* LT-PtTiGe, (111) biaxial strain, ε = +1%: PBE frequency of the lowest Γ-point optical mode (negative values denote imaginary frequencies) 185.7 cm⁻¹
* ordered AlP0.4As0.6 (R3m): SevenNet-l3i5 (machine-learned potential) frequency of the lowest Γ-point optical mode (negative values denote imaginary frequencies) 51.97 cm⁻¹
* Mg3SSe2 (I-4m2): optB88-vdW frequency of the lowest Γ-point optical mode (negative values denote imaginary frequencies) 73.70 cm⁻¹
* Al3Ga2ScN6 (Cm): PET-OMat-S (machine-learned potential) frequency of the lowest Γ-point optical mode (negative values denote imaginary frequencies) 142.8 cm⁻¹